formula, space group, system, method, result
Ti4Si3Ge, Cmmm, shear strain of +1.2% between the [010] and [001] directions, LDA, average nearest-neighbor distance 2.587 angstrom; min. Si–1NN distance 2.560 angstrom; maximum first-shell bond length around silicon 2.840 angstrom
CdZnGa4O8, F-43m, "biaxially strained by -3.6% in the (110) plane, cell otherwise fixed", PBEsol, average nearest-neighbor distance 1.950 angstrom; min. Ga–1NN distance 1.937 angstrom; maximum first-shell bond length around gallium 2.000 angstrom
In2ScAlN4, Pm, "biaxially strained by +3% in the (100) plane, cell otherwise fixed", PBEsol, average nearest-neighbor distance 2.034 angstrom; min. Al–1NN distance 1.928 angstrom; maximum first-shell bond length around aluminum 2.050 angstrom
cinnabar-type HgTe, -, lattice fixed to that of CdTe, PBEsol, "average nearest-neighbor distance 2.745 angstrom; ⟨dNN⟩ (Hg site, 4-fold coordination) 2.930 angstrom"